Simulation summary

[r2SCAN] MoSeTe, sheet (remark: doubtful): CBM depth below vacuum = 4.1 eV